DFT results

Compound & Symmetry & System & Method & Remark & Result \\
\hline
tetragonal ordered W$_{0.5}$Mo$_{0.5}$O$_{3}$ & P4/nmm, #129 & - & PBEsol & - & computed HOMO-LUMO energy gap ΔE$_{HL}$ 0.162 eV \\
Al1 Ga2 In1 P4(010) & Cm & 7.9-Å-thick slab & PBE & - & surface formation energy 0.61 J/m^2 \\
thenardite (Na2SO4) & Fddd & (010) surface, 11.9 Å film & WC & - & computed smallest direct gap 4.834 eV \\
Ge2Si & P3m1 & Ga substituting for Si (site 3 of 4), 1 in 12 & PBE & doubtful: it includes the strain energy of another functional's geometry & energy of substitution 0.02 eV \\
α-Ga2O3 & R-3c & (0001) surface, 9.0 Å film & HSE06@PBE & - & valence band maximum below the vacuum level 7.98 eV \\
WMoTe4 & P21/m & neutral Mo vacancy, 24-atom cell & PBE+D3(BJ) & - & avg. 1NN radial relaxation around the defect (+ outward, − inward) 0.014 Å; maximum atomic displacement in the host lattice 0.603 Å \\
monoclinic Ge$_{2}$SiN$_{4}$(010) surface & P2$_{1}$/m, #11 & 7.6 Å thick & HSE06@PBE & - & computed smallest direct gap 2.269 eV \\
trigonal MgHgZn$_{2}$S$_{4}$(11$\bar{2}$0) surface & P3m1, #156 & 9.8 Å thick & PET-OMat-S (machine-learned potential) & - & surface formation energy 0.30 J/m^2 \\